Calculated properties

InB<sub>2</sub>N<sub>2</sub>P (space group Imm2) was studied in PBEsol, where its formation energy per atom equals -0.50 eV per atom.
LiAgAu2I8 (space group P-1) was studied in LDA (remark: doubtful: it includes the strain energy of another functional's geometry), where its formation energy per atom equals -0.61 eV per atom.